{"compound": "ZnSc₅GaAl₄O₁₆", "space_group": "P2/m", "method": "r²SCAN", "bulk modulus B_0 [GPa]": 194}
{"compound": "InAl₂N₃", "space_group": "Cc", "method": "r²SCAN", "density ρ [g/cc]": 4.91, "ΔE vs. competing phases [meV per atom]": 50, "E_coh [eV per atom]": 5.07}
{"compound": "RbSc2Ti3N6", "space_group": "P3m1", "method": "r²SCAN", "volume per atom [A^3/atom]": 11.5}
{"compound": "NiPt3Al4", "space_group": "R3", "system": "(10-11) surface", "method": "RPBE", "carbon adsorption energy calculated with the RPBE functional [eV]": 3.37, "oxygen adsorption energy calculated with the RPBE functional [eV]": -0.30, "RPBE adsorption energy of C relative to that of O [eV]": 3.67}
{"compound": "Cs2BaSiO4", "space_group": "Cmce", "system": "(112) surface", "method": "r²SCAN", "valence band maximum below the vacuum level [eV]": 3.05}
{"compound": "Sr₂SnS₃", "space_group": "P2₁/m", "method": "HSE06+D3", "formation energy from the elements [eV per atom]": -1.80}
{"compound": "(010)-oriented Li₂In₂GeSe₆ surface", "space_group": "Cc", "method": "r2SCAN+rVV10", "γ_surf [J/m²]": 0.46}
{"compound": "(001)-oriented γ''-NbNi₃ surface", "space_group": "I4/mmm", "system": "spin-restricted", "method": "r²SCAN", "γ_surf [J/m²]": 2.61}